| crystal | symmetry | system | method | result |
|---|---|---|---|---|
| Rh₂BaSb | No. 166 | (11-20) surface plane, d_slab = 9.0 Å | r²SCAN | work function φ 3.30 eV |
| Ga₃InTlMg₃ | No. 5 | - | r²SCAN | average DOS within approximately ±0.4 eV of the Fermi level 0.348 states/eV per atom |
| PtIr₆Fe | No. 123 | - | GGA-PBEsol | a-axis lattice constant 3.814 Å; c 7.596 Å |
| Ga₂Co₃Mn | No. 65 | neutral gallium-on-manganese antisite (Ga_Mn), 24 atoms/cell | r2SCAN+rVV10 | average DOS within approximately ±0.4 eV of the Fermi level 0.632 states/eV per atom; spin polarisation near the Fermi level 2.87 %; total spin magnetic moment of the cell 17.77 Bohr magnetons; largest local magnetic moment (spin contribution) 3.393 Bohr magnetons |
| Cd₅SSe₄ | No. 82 | - | PBE0 | calculated largest gap near E_F 2.212 eV; calculated occupied-unoccupied gap 2.212 eV |
| TaHfCN | No. 166 | (11-20) surface plane, d_slab = 7.9 Å | HISS | average DOS within approximately ±0.2 eV of the Fermi level 0.374 states/eV per atom |
| Ga5Al3As8 | P-4m2 | Bi substituting for As (next to 1 Al and 3 Ga), 1 in 32 | HSE | calculated largest gap near E_F 1.677 eV; calculated occupied-unoccupied gap 1.677 eV |
| wurtzite-derived BeSiN₂ | - | rhenium atom occupying a silicon lattice site (Re_Si), 1 in every 8 substituted | HSE | a-axis lattice constant 5.050 Å; unit-cell edge length b 5.782 Å; c 4.657 Å; average distance from the impurity site to the 4 nearest atoms 1.955 Å; atomic volume change ΔΩ/Ω_0 2.632 % |